First-principles data

crystal	symmetry	theory	remark	total magnetic moment per atom [μB/atom]
intermetallic MnPdGa	I4mm	r2SCAN meta-GGA	-	1.45
Sc$_3$Se$_3$S	Cm	r²SCAN+rVV10	-	0.00
intermetallic LiYCo$_2$Al$_2$	Imm2	r2SCAN meta-GGA	-	0.38
intermetallic Mn$_2$WAl	Fm$\bar{3}$m	r2SCAN meta-GGA	-	1.29
ZnIn$_2$S$_4$ (zinc indium sulfide)	I$\bar{4}$	r2SCAN meta-GGA	-	0.00
NiSbAs	Cc	r2SCAN meta-GGA	-	0.00
NbBi2Sb	P1	r²SCAN+rVV10	-	0.00
CuCdSi3As5	Cc	r²SCAN+rVV10	-	0.00
Cr$_7$Ge (chromium germanide)	P$\bar{4}$m2	DFT (PBEsol)	-	0.27
Mn2AlC	P63/mmc	DFT (PBEsol)	-	0.77
BaMnTaN$_3$ (barium manganese tantalum nitride)	I4mm	r2SCAN meta-GGA	-	0.00
La$_2$TbTiO$_6$ (lanthanum terbium titanium oxide)	Pmn2$_1$	r²SCAN+U	4f moments left out	0.00
Li5Al2CrNb2O10	R-3m	r2SCAN meta-GGA	-	0.00
Fe2Si2O7	Aea2	r²SCAN+U	-	0.00
CuCo$_2$O$_4$ (copper cobalt oxide)	P2$_1$/c	r²SCAN+U	-	0.00
LaB3O6	C2/c	r2SCAN meta-GGA	-	0.00
FeSbTe	P21/c	r2SCAN meta-GGA	-	0.00
GeSi3	C2/m	r2SCAN meta-GGA	-	0.00
Al$_2$ZrS$_5$ (aluminum zirconium sulfide)	Cmcm	r²SCAN+rVV10	-	0.00
Mg5Se3S2	P-1	r²SCAN+rVV10	-	0.00
KNa$_2$ScAl$_2$V$_8$Si$_{14}$O$_{46}$	P1	r²SCAN+U+rVV10	the magnetic order is undecided	0.05
Cu$_2$Hg$_2$SnSe$_5$ (copper mercury tin selenide)	P2$_1$2$_1$2	r²SCAN+rVV10	-	0.00
ordered FrNdMg$_{0.5}$Cd$_{0.5}$Po$_3$	P3m1	r²SCAN+rVV10	4f moments left out	0.00
Ta$_2$NO$_7$	Pm	r²SCAN+rVV10	-	0.00